Simulation summary

[LDA] polar orthorhombic HfO2 (space group 29) with cation-site Sr at 6.25% and compensating O vacancies on 3.12% of the O sublattice, (001) film at +2% biaxial strain, one quasi-random Hf30Sr2O62 cell, uniform polarization reversal with oxygen crossing the cation planes, through Pbcm (remark: the same calculation in r2SCAN+rVV10 missed its lab check; real films switch at far lower fields): intrinsic switching field from the maximum slope of the energy path, forward = 17.6 MV/cm, intrinsic coercive field for backward switching, from the steepest slope of the energy path = 17.6 MV/cm
[HSE06] O vacancy with added 2 H near the interface of SiO2 on the polar faces of 4H-SiC, 3.1 Å into the amorphous SiO2 from interface 1, the Si face, (0001), of 4H-SiC against SiO2 (remark: one site in one model; not checked against measurements): binding energy of 2 H relative to free atoms (positive = bound), in charge state +2 before and after = 6.16 eV, binding energy (positive if bound) relative to 2 free H atoms (Fermi level at the VBM of 4H-SiC) = 6.16 eV